Simulation summary

BaMg2Bi2 in No. 69 was studied in revTPSS, where its computed band gap equals 0.15 eV.
Within HISS, BeCN2 in No. 119 is found to have a computed band gap of 5.71 eV.